First-principles data

Formula  Space group  Case  Theory  Calculated widest gap near the Fermi level [eV]  Calculated gap between filled and empty levels [eV]
monoclinic ZrTi3O8  Pm  V(Ti)⁰ (site 2 of 3), 24-site supercell  PBEsol  2.211  0.507